| crystal | space group | case | functional | remark | result | lab value |
|---|---|---|---|---|---|---|
| MgCdTe2 | Cm | - | LDA | - | calculated bandgap energy 1.26 eV | - |
| MgPdCuO4 | Imma | neutral Mg-on-Pd antisite, 28-atom cell, from the pure elements | LDA | doubtful: it includes the strain energy of another functional's geometry | defect formation enthalpy ΔHf -3.84 eV | - |
| Sr2Pt4PdGa3 | P-4m2 | neutral Pt vacancy (site 1 of 3), 30-atom cell, from the pure elements | PET-OMat-S (machine-learned potential) | - | defect formation enthalpy ΔHf 1.61 eV | - |
| Zr6FeGa2 | P-62m | - | PBEsol | - | density of states N(E) averaged over approximately EF ± 0.4 eV 1.041 states/eV per atom | - |
| Si3Ge2Sn | P1 | neutral Ge vacancy (next to 2 Ge and 2 Si), 48-atom cell, from the pure elements | r2SCAN | doubtful: a label or description may not fit the structure that was computed | defect formation enthalpy ΔHf 1.30 eV | - |
| C2GaSeTi4 | P-6m2 | - | r²SCAN+D3(BJ)-ATM | - | density of states N(E) averaged over approximately EF ± 0.2 eV 0.257 states/eV per atom | - |
| C3Ta2Zr | C2/c | (010) face, 14.3 Å thick layer | r2SCAN | - | mean NN distance 2.188 Å; film thickness measured between the outermost atomic centers 12.79 Å; shortest interatomic distance d_min 2.074 Å | - |
| Br6Rb2W | Fm-3m | - | PET-MAD-S 1.6 (machine-learned potential) | - | ΔEf -1.32 eV atom⁻¹ | formation enthalpy = -1106 kJ/mol (single crystal, 298 K) |
| As2W | C2/m | - | PBEsol | - | ΔEf -0.12 eV atom⁻¹ | - |
| In5AsSb4 | I-4 | - | MACE-MPA-0+D3(BJ) (machine-learned potential) | - | average volume per atom 33.5 Å³/atom | - |
| BLaPtRh2 | P4/mmm | neutral missing boron atom, 30-atom supercell, referenced to the pure elements | HSE06 | doubtful: it includes the strain energy of another functional's geometry | defect formation enthalpy ΔHf 1.32 eV | - |
| AcCsSSe | R3m | (11-20) face, 6.7 Å thick layer | HSE06 | - | calculated bandgap energy 2.67 eV | - |